Calculated properties

Crystal & System & Theory & Remark & Result \\
\hline
CH$_{2}$CCHCH* → CHCHCCH* + H* on Ru(10$\bar{1}$5) & - & optB88-vdW//rev-vdW-DF2 & the same calculation in rev-vdW-DF2 missed its lab check & activation barrier relative to the adsorbed reactant 0.59 eV \\
decomposition of adsorbed RhCl(PF3)2 to adsorbed RhCl(PF3) and adsorbed PF3 on Rh(111) with 6.4 preadsorbed Cl atoms per nm² & slab cell with a surface area of 1.57 nm² & r2SCAN+rVV10//rev-vdW-DF2 & the same calculation in rev-vdW-DF2 missed its lab check on clean surfaces' barriers; the saddle has no imaginary mode on a rigid slab; the saddle is mainly another motion than the bond's breaking; the slab's lower magnetic state isn't used & activation barrier relative to the adsorbed reactant 1.45 eV; ΔE$_{TS}$ relative to the clean surface (gas-phase reference for both) 2.98 eV \\